DFT results

formula; case; functional; remark; infrared intensity gained (per cell, as that of one line of the same height) [km/mol]
clean Si(001)-(2×1) surface; gain peak (mostly the Si-H stretch of SiH bonded to three Si) in the infrared difference spectrum (after less before, reacting groups only, field normal to the surface, 20 cm-1 line width) of the step SiH3CH3(g) → SiH2CH3* + H* (at the two atoms of one dimer (bare Si and bare Si)), 2.4 nm² cell; r2SCAN+rVV10; "not checked against measurements; this method's intensities are noisy on Si and Ge, and weak ones by twofold or more; the product may have lower forms"; 15
α-cristobalite SiO₂(101) with a single-silanol density of 4.9 nm⁻²; gain peak (mostly the antisymmetric deformation of CH3 bonded to O) in the infrared difference spectrum (after less before, reacting groups only, field normal to the surface, 20 cm-1 line width) of the step O-H* + Hf(MeCp)2Me(OMe) → O-Hf(MeCp)2(OMe)* + CH4, 1.6 nm² cell; r2SCAN+rVV10; "not checked against measurements; the product may have lower forms"; 7.1